Calculations on V_O–S complex near the a-HfO$_2$/a-In$_2$O$_3$ interface (in the amorphous HfO$_2$, 5.4 Å away from interface 1) with TASK (remark: one site in one model; the defect moves or rebonds away from this site; includes a wider rearrangement of the stack; an unsure charge correction; its depth differs with its charge; the same calculation in HSE06 missed its lab check) yield a transition level above valence band of amorphous In2O3 (+6/0) of 1.33 eV.